DyCl3 (Cmcm)
functional: r2SCAN+rVV10
vibrational free energy (50 K): 31 meV/atom
vibrational free energy (100 K): 27 meV/atom
vibrational free energy (200 K): 9 meV/atom
vibrational free energy (298 K): -21 meV/atom
vibrational free energy (600 K): -155 meV/atom
vibrational free energy (1000 K): -391 meV/atom

chromium mononitride (Cmcm, no. 63)
functional: DFT (r2SCAN)
vibrational free energy (50 K): 79 meV/atom
vibrational free energy (100 K): 78 meV/atom
vibrational free energy (200 K): 74 meV/atom
vibrational free energy (298 K): 63 meV/atom
vibrational free energy (600 K): -4 meV/atom
vibrational free energy (1000 K): -146 meV/atom